DFT results

Within ωB97X-D3(BJ), gaseous Cr(C6H6)⁻ (sextet, in loosely held pieces, anion of: (benzene)chromium) is found to have a Hirshfeld charge on the Cr atom of -0.88 e and a Hirshfeld spin population on the Cr atom of 5.00.